Calculations on Zr2Se3S3 (Pm) with r2SCAN+rVV10 yield a hole density of states mass of 1.2 m_e, an effective density of valence states at 300 K of 3.1e+19 per cm³ and a distance to the next valence band of 0.21 eV.
With DFT (r2SCAN), we obtain for V$_{12}$Ge$_3$Sb (#47) an electrons per atom (filled shells, V 3d) of 4.0, a band centre from the Fermi level (filled shells, V 3d) of -1.45 eV, an electrons per atom (filled shells, Ge 4s) of 1.3, a band centre from the Fermi level (filled shells, Ge 4s) of -9.55 eV, an electrons per atom (filled shells, Ge 4p) of 3.3 and a band centre from the Fermi level (filled shells, Ge 4p) of -3.54 eV.
With r2SCAN+rVV10 shifted to the HSE06 gap, we obtain for NpMgRbBr$_6$ (#163) a refractive index at long wavelengths of 1.70, an electronic permittivity of 2.89, a refractive index at 589 nm of 1.73, a birefringence at long wavelengths of 0.036, a birefringence at 589 nm of 0.042 and a Abbe number of 38.
With r2SCAN+rVV10, we obtain for NpAg$_2$K$_2$Te$_4$ (#12) a hole mass (along b) of 0.34 m_e, a hole mass (at 17° from a) of 5.0 m_e and a hole mass (at 17° from the normal to the ab plane) of 12 m_e.
Calculations on C$_{10}$H$_{12}$Se$_4$ (#14) with r2SCAN+rVV10 shifted to the HSE06 gap yield a refractive index at long wavelengths of 1.94, an electronic permittivity of 3.78, a refractive index at 589 nm of 2.01, a birefringence at long wavelengths of 0.360, a birefringence at 589 nm of 0.417 and a Abbe number of 20.
Calculations on Ir$_6$TiZr$_5$ (#12) with DFT (r2SCAN) yield an elastic constant (C44) of 105 GPa, an elastic constant (C55) of 56.2 GPa, an elastic constant (C66) of 100 GPa, an elastic constant (C15) of 14.0 GPa, an elastic constant (C25) of -8.7 GPa and an elastic constant (C35) of -0.5 GPa.
Calculations on RhRuHfGe (#119) with DFT (r2SCAN) yield a volume of 15.2 Å³/atom.
Calculations on SnReF6 (Fm-3m) with DFT (r2SCAN) yield a nearest neighbours (Re–F) of 1.96 Å and a nearest neighbours (Sn–F) of 2.38 Å.